First-principles data

compound, case, theory, remark, log10 of the uptake rate on Mo(110) over that on bare HfO2 (250 °C), log10 of the uptake rate on Mo(110) over that on bare HfO2 (400 °C)
bare Mo(110) versus bare amorphous HfO2, "initial uptake of MoO2Cl2 after the inhibitor (dimethylamino)trimethylsilane (100 Pa; a layer with a one-molecule gap in each cell wherever it stays, which leaves bare HfO2 with none), precursor at 10 Pa", transition-state theory on rev-vdW-DF2//r2SCAN+rVV10 (no better than guessing on published processes), "this method missed its lab check on sticking probabilities; first steps on ideal surfaces, not a film's selectivity; one patch of a glass that a learned potential made; this approach missed its lab check on selectivity; uptake on Mo(110) may be too high; uptake on bare HfO2 may be too high", 0.0, 0.0